First-principles data

r2SCAN+rVV10 gives Zn₃BeTe₄ [P6₃mc, no. 186] a shear modulus of 28 GPa and a Young's modulus of 72 GPa.